DFT results

Ga₈N₄As₃Sb in P3m1, No. 156 by PBEsol → formation energy -0.05 eV/atom
HgAl₂Po₄ in I4̄, No. 82 by HSE06 → formation energy -0.32 eV/atom
ZrHfCu in P4/nmm, No. 129 by PBEsol → formation energy -0.15 eV/atom
GeSnSTe in P2/m by AM05 (remark: doubtful: it includes the strain energy of another functional's geometry) → formation energy -0.25 eV/atom
AlAsO₄ in C2, No. 5 by PBEsol → formation energy -1.86 eV/atom [measured: AlAsO4 (P3121): formation enthalpy -1431.1 kJ/mol, or -2.4721 eV/atom (298.15 K)]
Sn₅C₄O in R3̄m, No. 166 by PBEsol → formation energy 0.75 eV/atom
KHBr₂ in I4/mcm, No. 140 by BEEF-vdW → formation energy -1.13 eV/atom
BaAuZn2Ga in I4mm by PBEsol+D3(BJ) → formation energy -0.40 eV/atom